{"formula": "RhPtAg", "sg": "#10", "case": "superlattice with a 1 + 1 repeat", "xc": "BLYP", "electronic density of states near the Fermi level (within about 0.4 eV) [states/eV per atom]": 1.360}
{"formula": "NbIr3", "sg": "#194", "xc": "PBEsol", "electronic density of states near the Fermi level (within about 0.4 eV) [states/eV per atom]": 0.417}
{"formula": "MnRhCoGa", "sg": "#216", "xc": "PBEsol", "electronic density of states near the Fermi level (within about 0.4 eV) [states/eV per atom]": 0.621, "spin polarization around the Fermi energy [%]": 64.74, "largest atomic spin magnetic moment [μ_B]": 3.028, "magnetocrystalline anisotropy energy (MAE, easy axis positive) [meV per atom]": 0.000, "magnetocrystalline anisotropy constant K (K > 0 for an easy axis) [MJ/m³]": 0.000, "orbital magnetic moment of the most magnetic element [μ_B]": 0.029}
{"formula": "MoWN2", "sg": "#187", "case": "superlattice with a 2 + 2 repeat", "xc": "r2SCAN", "electronic density of states near the Fermi level (within about 0.4 eV) [states/eV per atom]": 0.530}
{"formula": "Pd2AlGa", "sg": "#123", "case": "superlattice with a 3 + 3 repeat", "xc": "HSE06", "electronic density of states near the Fermi level (within about 0.4 eV) [states/eV per atom]": 0.279, "Poisson's ratio (Voigt–Reuss–Hill average)": 0.369, "vL (polycrystal) [km s⁻¹]": 4.925, "transverse wave speed cT in a polycrystalline solid [km s⁻¹]": 2.243, "ΘD (elastic) [K]": 309.2}
{"formula": "Cu2AuGaSe2S2", "sg": "#42", "case": "superlattice with a 1 + 1 repeat", "xc": "r2SCAN", "electronic density of states near the Fermi level (within about 0.4 eV) [states/eV per atom]": 0.569}
{"formula": "Co4Ni4N", "sg": "I4/mmm", "case": "1 + 1 superlattice", "xc": "LDA", "electronic density of states near the Fermi level (within about 0.4 eV) [states/eV per atom]": 1.332, "spin polarization around the Fermi energy [%]": -57.89, "largest atomic spin magnetic moment [μ_B]": 1.176}
{"formula": "Mg4Y6AlZn", "sg": "#10", "case": "superlattice with a 1 + 1 repeat", "xc": "r2SCAN", "electronic density of states near the Fermi level (within about 0.4 eV) [states/eV per atom]": 0.837}
{"formula": "ScTiRuCo", "sg": "#99", "xc": "AM05", "electronic density of states near the Fermi level (within about 0.4 eV) [states/eV per atom]": 0.540, "spin polarization around the Fermi energy [%]": 5.88, "largest atomic spin magnetic moment [μ_B]": 0.308}
{"formula": "Hf3Zr3PtPd", "sg": "#146", "case": "superlattice with a 1 + 1 repeat", "xc": "r2SCAN-L", "electronic density of states near the Fermi level (within about 0.4 eV) [states/eV per atom]": 1.097}
{"formula": "Nb2Fe", "sg": "#139", "xc": "PBEsol", "electronic density of states near the Fermi level (within about 0.4 eV) [states/eV per atom]": 0.941, "spin polarization around the Fermi energy [%]": 27.65, "largest atomic spin magnetic moment [μ_B]": 1.089, "magnetocrystalline anisotropy energy (MAE, easy axis positive) [meV per atom]": 0.004, "magnetocrystalline anisotropy constant K (K > 0 for an easy axis) [MJ/m³]": 0.043, "orbital magnetic moment of the most magnetic element [μ_B]": 0.026}
{"formula": "LuScCu2Si2", "sg": "#187", "case": "superlattice with a 2 + 2 repeat", "xc": "WC", "electronic density of states near the Fermi level (within about 0.4 eV) [states/eV per atom]": 0.424}